## C2 Ti1 Zr1 (0 1 0) surface (Pmmn), t$_{film}$ = 4.5 Å
PBEsol results
average nearest-neighbour interatomic distance: 2.126 Å
geometric slab thickness excluding atomic radii: 2.276 Å
minimum interatomic distance: 2.047 Å

## Ge2 S1 Te1 (0 1 0) surface (Cm), t$_{film}$ = 6.0 Å
PBE results
average nearest-neighbour interatomic distance: 2.508 Å
geometric slab thickness excluding atomic radii: 4.193 Å
minimum interatomic distance: 2.225 Å

## Cu2 Ni1 Sn1 (1 0 0) surface (Pmn2$_1$), t$_{film}$ = 8.5 Å
PBEsol results
average nearest-neighbour interatomic distance: 2.551 Å
geometric slab thickness excluding atomic radii: 6.823 Å
minimum interatomic distance: 2.511 Å

## cubic GaSb (1 1 0) surface, t$_{film}$ = 4.3 Å
LDA results
average nearest-neighbour interatomic distance: 2.575 Å
geometric slab thickness excluding atomic radii: 2.707 Å
minimum interatomic distance: 2.575 Å

## La1 Pd2 Sb2 (1 0 0) surface (P4/nmm), t$_{film}$ = 7.0 Å
PBE results
average nearest-neighbour interatomic distance: 2.782 Å
geometric slab thickness excluding atomic radii: 5.391 Å
minimum interatomic distance: 2.582 Å

## SnGe2O6 (C2/c), (001) surface, 5.3 Å film
r2SCAN results
average nearest-neighbour interatomic distance: 1.780 Å
geometric slab thickness excluding atomic radii: 4.339 Å
minimum interatomic distance: 1.681 Å

## Cd1 Co1 Ir1 Si1 (1 1 0) surface (P4mm), t$_{film}$ = 4.0 Å
PBEsol results
average nearest-neighbour interatomic distance: 2.401 Å
geometric slab thickness excluding atomic radii: 2.316 Å
minimum interatomic distance: 2.294 Å

## FeB-type HfSi (Pnma), (001) surface, 10.4 Å film
PBEsol results
average nearest-neighbour interatomic distance: 2.548 Å
geometric slab thickness excluding atomic radii: 9.455 Å
minimum interatomic distance: 2.412 Å

## half-Heusler NbRuSb (1 1 0) surface, t$_{film}$ = 10.9 Å
r2SCAN results
average nearest-neighbour interatomic distance: 2.575 Å
geometric slab thickness excluding atomic radii: 9.117 Å
minimum interatomic distance: 2.461 Å

## Au3 Cu1 Sn4 (1 0 0) surface (C2/m), t$_{film}$ = 10.8 Å
PBEsol results
average nearest-neighbour interatomic distance: 2.645 Å
geometric slab thickness excluding atomic radii: 10.23 Å
minimum interatomic distance: 2.571 Å

## anatase-type ZrO$_2$ (0 0 1) surface (I4$_1$/amd), t$_{film}$ = 10.8 Å
PBE results
average nearest-neighbour interatomic distance: 2.078 Å
geometric slab thickness excluding atomic radii: 9.056 Å
minimum interatomic distance: 2.072 Å

## Au1 Cu1 Sn2 (1 0 0) surface (Pnnm), t$_{film}$ = 10.5 Å
PBEsol results
average nearest-neighbour interatomic distance: 2.633 Å
geometric slab thickness excluding atomic radii: 10.17 Å
minimum interatomic distance: 2.570 Å